crystal & space group & system & theory & remark & result \\
\hline
In2Se & R-3m & - & hybrid DFT (HSE06) & - & calculated band gap 0.00 eV \\
ordered GaP$_{0.6}$As$_{0.4}$ & I-4m2 & - & PET-OMat-S (machine-learned potential) & - & average lattice thermal conductivity at 300 K 27.34 W m⁻¹ K⁻¹; lattice thermal conductivity perpendicular to the c axis at 300 K 31.44 W m⁻¹ K⁻¹; average lattice thermal conductivity of the isotopically pure crystal at 300 K 27.96 W m⁻¹ K⁻¹ \\
AlB2-type scandium diboride & P6/mmm & (0001) in-plane biaxial strain of +0.8% & DFT (PBEsol) & without LO-TO splitting & highest-frequency Γ mode without LO–TO splitting 748 cm⁻¹ \\
CoGe$_4$ & Ccce & - & hybrid DFT (HSE06) & - & bulk modulus 82 GPa \\